Calculated properties

When Cd₅SSe₂Te₂ (Imm2) is calculated with PBEsol, the mass density is 7.034 g/cm³, the average nearest-neighbor distance is 2.789 Å, the unit-cell edge length a is 4.018 Å, the cell parameter along the b axis is 5.785 Å, the c lattice constant is 20.46 Å and the mean bond length between the Cd site and its 6 nearest neighbours is 2.881 Å.

When AuZnAl (F4̄3m) is calculated with PBEsol, the mass density is 8.936 g/cm³, the average nearest-neighbor distance is 2.594 Å, the unit-cell edge length a is 5.991 Å and the mean bond length between the Au site and its 8 nearest neighbours is 2.594 Å.

When InAlN₂ (R3m) is calculated with PBE, the mass density is 5.322 g/cm³, the average nearest-neighbor distance is 1.965 Å, the unit-cell edge length a is 3.330 Å, the c lattice constant is 16.55 Å and the mean bond length between the In site and its 4 nearest neighbours is 2.139 Å.

We ran PBEsol on Li2BiNbO6 (R-3) and found that its mass density is 6.095 g/cm³, its average nearest-neighbor distance is 1.972 Å, its unit-cell edge length a is 5.210 Å, its c lattice constant is 14.31 Å and its mean bond length between the Bi site and its 6 nearest neighbours is 2.109 Å.

When Li₂BiNbSe₆ (P4/m) is calculated with PBEsol, the mass density is 5.173 g/cm³, the average nearest-neighbor distance is 2.655 Å, the unit-cell edge length a is 6.902 Å, the c lattice constant is 5.321 Å and the mean bond length between the Bi site and its 6 nearest neighbours is 2.810 Å.

When NbZr₂N₃ (P3̄m1) is calculated with PBE, the mass density is 7.542 g/cm³, the average nearest-neighbor distance is 2.258 Å, the unit-cell edge length a is 3.212 Å, the c lattice constant is 7.822 Å and the mean bond length between the Nb site and its 6 nearest neighbours is 2.241 Å.

We ran PBE on CeTi₂Sn₂Sb (P4mm) and found that its mass density is 6.402 g/cm³, its average nearest-neighbor distance is 2.984 Å, its unit-cell edge length a is 4.297 Å, its c lattice constant is 8.360 Å and its average distance from the Sn site to the atoms in its nearest-neighbour shell is 3.008 Å.

We ran PBE on LaScAlN₃ (I4mm) and found that its mass density is 5.195 g/cm³, its average nearest-neighbor distance is 2.034 Å, its unit-cell edge length a is 3.307 Å, its c lattice constant is 14.78 Å and its mean bond length between the La site and its 6 nearest neighbours is 2.497 Å.

We ran PBEsol on NaBiSeTe (P3m1) and found that its mass density is 5.258 g/cm³, its average nearest-neighbor distance is 2.890 Å, its unit-cell edge length a is 5.073 Å, its c lattice constant is 6.214 Å and its mean bond length between the Bi site and its 4 nearest neighbours is 2.921 Å.

When AlBP2 (P-3m1) is calculated with PBE+D3(BJ) (remark: doubtful), the mass density is 2.753 g/cm³, the average nearest-neighbor distance is 2.091 Å, the c lattice constant is 13.07 Å and the mean bond length between the P site and its 3 nearest neighbours is 2.131 Å.

In the lab, ZnO (Fm-3m) shows a density of 6.91 g/cm³ (rock salt). We ran PBEsol on rock-salt ZnO (Fm3̄m) (remark: doubtful) and found that its mass density is 6.923 g/cm³.

We ran PBE on Pd₂GeSi (P2₁/m) and found that its mass density is 8.224 g/cm³, its average nearest-neighbor distance is 2.479 Å, its unit-cell edge length a is 5.730 Å, its cell parameter along the b axis is 3.501 Å, its c lattice constant is 6.312 Å and its β angle of the conventional unit cell is 90.01 deg.